Formula & Functional & Remark & Electronic permittivity of the film along the normal \\
\hline
C2/c Y2SiO5(20-1) on Im-3m Nb(110) & r2SCAN+rVV10 & this method missed its lab check & 3.35 \\
MgF₂(110) (P4₂/mnm)/Al(100) (Fm-3m) stack & r2SCAN+rVV10 & this method missed its lab check & 1.96 \\